Simulation summary

r2SCAN+rVV10 shifted to the HSE06 gap gives MgCdSe$_2$ (Cm) a refractive index for 589 nm light polarised parallel to the a-axis of 2.41, a RI (λ = 589 nm, ⊥ ab plane) of 2.42 and a RI at 589 nm (along b) of 2.43.
r2SCAN+U shifted to the HSE06 gap predicts that MgCm$_2$VO$_6$ (C2/m) has a RI at 589 nm (along b) of 2.21, a principal index of refraction at λ = 589 nm with vibration direction 20° from c of 2.24 and a refractive index at 589 nm in a direction 16° from the a axis of 2.33.
r2SCAN shifted to the HSE06 gap predicts that magnetoplumbite-type PbGa$_{12}$O$_{19}$ has a real part of the refractive index at 589 nm with the electric field perpendicular to c of 2.00 and a refractive index n$_c$ at 589 nm of 1.98.
r2SCAN+rVV10 shifted to the HSE06 gap predicts that C12H14N6O (Cc) has a RI at 589 nm (along b) of 1.70, a refractive index at 589 nm in a direction 11° from the a axis of 1.71 and a principal index of refraction at λ = 589 nm with vibration direction 24° from c of 1.72.
r2SCAN shifted to the HSE06 gap gives Tl$_2$Ca$_4$O$_6$(CO$_3$) (Imm2) a refractive index for 589 nm light polarised parallel to the a-axis of 2.04, a RI at 589 nm (along b) of 2.07 and a refractive index n$_c$ at 589 nm of 2.06.
r2SCAN shifted to the HSE06 gap predicts that Ba9Ca3Mo4N16 (P21) has a refractive index at 589 nm in a direction 4° from the a axis of 2.47, a RI at 589 nm (along b) of 2.48 and a n (λ = 589 nm, E nearly ⊥ ab) of 2.48.
r2SCAN shifted to the HSE06 gap predicts that MgHf$_2$O$_5$ (Cmcm) has a refractive index for 589 nm light polarised parallel to the a-axis of 1.87, a RI at 589 nm (along b) of 1.92 and a refractive index n$_c$ at 589 nm of 1.87.
r2SCAN+rVV10 shifted to the HSE06 gap predicts that Ba4AsI5 (C2/m) has a RI (λ = 589 nm, ⊥ ab plane) of 2.19, a refractive index for 589 nm light polarised parallel to the a-axis of 2.25 and a RI at 589 nm (along b) of 2.28.
r2SCAN shifted to the HSE06 gap gives KCe$_2$PaO$_6$(O$_2$) (P2/m) a principal index of refraction at λ = 589 nm with vibration direction 15° from c of 2.21, a RI at 589 nm (along b) of 2.28 and a refractive index at 589 nm in a direction 17° from the a axis of 2.30.
r2SCAN+rVV10 shifted to the HSE06 gap predicts that SnPTe$_3$ (Pc) has a principal index of refraction at λ = 589 nm with vibration direction 6° from c of 4.54, a RI at 589 nm (along b) of 4.86 and a refractive index at 589 nm nearly parallel to a* of 4.89.
r2SCAN+rVV10 shifted to the HSE06 gap predicts that CrSeBr (Pmmn) has a refractive index for 589 nm light polarised parallel to the a-axis of 3.10, a RI at 589 nm (along b) of 1.76 and a refractive index n$_c$ at 589 nm of 2.82.
r2SCAN shifted to the HSE06 gap gives trigonal K$_3$NaCr$_2$O$_8$ a real part of the refractive index at 589 nm with the electric field perpendicular to c of 1.89 and a refractive index n$_c$ at 589 nm of 1.94. Measurements on it find a refractive index of 1.7278 (hexagonal, at 589 nm, in the basal plane) and a refractive index of 1.7361 (hexagonal, at 589 nm, along c).
r2SCAN+rVV10 shifted to the HSE06 gap gives C$_{14}$H$_{13}$N$_3$O$_4$S$_2$ (P-1) a refractive index at 589 nm in a direction 11° from the a axis of 1.61, a refractive index n$_c$ at 589 nm of 1.96 and a refractive index for 589 nm light polarised at an angle of 25° to the b-axis of 2.41.
r2SCAN+rVV10 shifted to the HSE06 gap predicts that C$_{12}$H$_{14}$CoLiN$_{10}$O$_2$ (C2/c) has a RI at 589 nm (along b) of 1.55, a principal index of refraction at λ = 589 nm with vibration direction 55° from c of 1.67 and a refractive index at 589 nm in a direction 31° from the a axis of 1.70.
r2SCAN+rVV10 shifted to the HSE06 gap gives C$_{12}$H$_8$Br$_2$N$_4$Ni (Fdd2) a refractive index for 589 nm light polarised parallel to the a-axis of 1.99, a RI at 589 nm (along b) of 2.04 and a refractive index n$_c$ at 589 nm of 1.69.
r2SCAN+U shifted to the HSE06 gap predicts that Sr$_2$Cr$_2$O$_7$ (C2/m) has a RI at 589 nm (along b) of 2.04, a principal index of refraction at λ = 589 nm with vibration direction 23° from c of 2.08 and a refractive index at 589 nm in a direction 12° from the a axis of 4.13.
r2SCAN shifted to the HSE06 gap predicts that Y$_2$MoO$_6$ (I4$_1$/acd) has a real part of the refractive index at 589 nm with the electric field perpendicular to c of 2.15 and a refractive index n$_c$ at 589 nm of 2.24.
r2SCAN+rVV10 shifted to the HSE06 gap predicts that CsScGeBr$_6$ (P312) has a real part of the refractive index at 589 nm with the electric field perpendicular to c of 2.02 and a refractive index n$_c$ at 589 nm of 1.92.
r2SCAN shifted to the HSE06 gap gives CmP$_3$O$_9$ (C222$_1$) a refractive index for 589 nm light polarised parallel to the a-axis of 1.63, a RI at 589 nm (along b) of 1.62 and a refractive index n$_c$ at 589 nm of 1.60.
r2SCAN+rVV10 shifted to the HSE06 gap gives RbAg$_2$SbS$_4$ (P3$_2$21) a real part of the refractive index at 589 nm with the electric field perpendicular to c of 2.71 and a refractive index n$_c$ at 589 nm of 2.66.
r2SCAN+rVV10 shifted to the HSE06 gap predicts that C$_{14}$H$_{30}$CuN$_8$O$_2$S$_2$ (P-1) has a refractive index for 589 nm light polarised at an angle of 4° to the b-axis of 1.63, a refractive index at 589 nm in a direction 11° from the a axis of 1.64 and a n (λ = 589 nm, E nearly ⊥ ab) of 1.83.
r2SCAN shifted to the HSE06 gap gives Tl$_2$Cd$_2$TeO$_6$ (C2/m) a RI at 589 nm (along b) of 2.26, a principal index of refraction at λ = 589 nm with vibration direction 45° from c of 2.33 and a refractive index at 589 nm in a direction 29° from the a axis of 2.38.
r2SCAN+U shifted to the HSE06 gap predicts that Sr4MoO6 (C2/c) has a RI at 589 nm (along b) of 1.96, a principal index of refraction at λ = 589 nm with vibration direction 13° from c of 2.02 and a refractive index at 589 nm in a direction 14° from the a axis of 2.16.
r2SCAN+rVV10 shifted to the HSE06 gap gives C$_{10}$H$_{21}$Br$_2$N$_3$ (P2$_1$) a principal index of refraction at λ = 589 nm with vibration direction 42° from c of 1.64, a RI at 589 nm (along b) of 1.65 and a refractive index at 589 nm in a direction 46° from the a axis of 1.71.